Calculated properties

compound & functional & remark & thermodynamic energy threshold E_thr at 0 K [eV] \\
\hline
gas-phase ion-pair formation e⁻ + SiF3(OPh) → SiF2(OPh)⁺ + F⁻ + e⁻ & r²SCAN-D4//ωB97X-D3(BJ) & not checked against measurements & 11.53 \\
gas-phase ion-pair formation e⁻ + RuCpMe(CO) → RuMe(CO)⁺ + Cp⁻ + e⁻ & PBE0-D3(BJ)//ωB97X-D3(BJ) & not checked against measurements & 9.38 \\
Br-loss channel forming CClBr₂⁻ in DEA to gaseous CClBr₃ & PBE0-D3(BJ)//ωB97X-D3(BJ) & not checked against measurements & 0.10 \\
e + SbCl₂(NCO) → Cl + SbCl(NCO)+ + 2e (dissociative ionization, gas phase) & PBE0-D3(BJ)//ωB97X-D3(BJ) & not checked against measurements & 11.52 \\